r2SCAN predicts that interstitial C next to interstitial F in diamond cubic Si (Fd-3m) (charge 0, Cs symmetry, local vibrational mode: the 3rd highest of 3, mainly a stretch of Si-F) has a harmonic wavenumber of 721 cm-1, a harmonic wavenumber (64-site cell, one k-point) of 720 cm-1, a harmonic wavenumber (¹³C in place of ¹²C at the defect's C) of 720 cm-1 and a harmonic wavenumber (³⁰Si in place of ²⁸Si at a Si 1.65 Å from the defect's F) of 712 cm-1.
rev-vdW-DF2 gives SiCl2SiCl3 adsorbed on Si-terminated tetragonal MoSi2(112) a shortest bond from adsorbate Si to surface Si of 2.34 Å, a longest Cl-Si bond length within the adsorbate of 2.08 Å and a Si-Si bond length within the adsorbate of 2.35 Å.
harmonic transition-state theory on rev-vdW-DF2 predicts that the reaction MoCp(CO)2(NO)* + O* → Mo(CO)2(NO)* + cyclo[CH(O)CHCHCHCH]* on Mo(321) (remark: this method missed its lab check on barriers; only an estimate, as no saddle converged) has a log10 of the forward rate constant in s⁻¹ (200 °C, per site at unit coverages) of -50.5, a log10 of the forward rate constant in s⁻¹ (300 °C, per site at unit coverages) of -38.9, a log10 of the forward rate constant in s⁻¹ (400 °C, per site at unit coverages) of -30.8 and a log10 of the backward rate constant in s⁻¹ (300 °C, per site at unit coverages) of -29.3.
r2SCAN gives an O atom (bonded to 2 Ga and 2 Zn; to 2 Ga and 1 Zn without the defect; 2.70 Å from the defect) at interstitial H (charge -1; as H on metal; nearest metals Zn at 1.6 Å, Zn at 1.8 Å, Ga at 2.8 Å, Ga at 2.9 Å and Ga at 3.1 Å) in amorphous GaZnO_x (Ga/Zn = 1/2) (remark: not checked against measurements; a learned potential made the glass; usually not the lowest form at this charge; without the cell's charged background, about 0.2 eV higher per unit of positive charge; with the core hole its sign may differ) an initial-state O 1s binding-energy shift (relative to its element's mean in the defect-free film) of 0.41 eV and an initial-state O 1s binding-energy shift (relative to the same atom without the defect) of 0.11 eV.